DFT results

baddeleyite-type NbNO, -1.5% uniaxial strain along [001] by PBE → longest distance from Nb to its first shell of neighbours 2.192 Å, mean transverse strain 0.351 %
NbMo3S8 [Imm2], +1% biaxial strain in the (001) plane by PBE+D3(BJ) → longest distance from Nb to its first shell of neighbours 2.443 Å, strain normal to the (001) plane -0.282 %